Calculated properties

| crystal | symmetry | method | formation energy from the elements [eV/atom] |
|---|---|---|---|
| NiSrBaGe | R3m, #160 | r2SCAN+rVV10 | -0.39 |